When Ir at the Σ13 (510)[001] symmetric tilt grain boundary in bcc Mo (substituting for Mo 3.0 Å from the boundary plane, one solute atom per 0.76 nm²) is calculated with r2SCAN (remark: this method missed its lab check), the energy change on moving the solute from a substitutional site in bulk Mo to the segregation site is -0.35 eV.